Calculated properties

AsNbPTa (Imm2), +3% uniaxial strain along [100] by PET-MAD-S 1.6 (machine-learned potential) => V/N 17 Å³ per atom
germanium phosphide (GeP), 2D sheet by HSE06 => calculated direct band gap 2.661 eV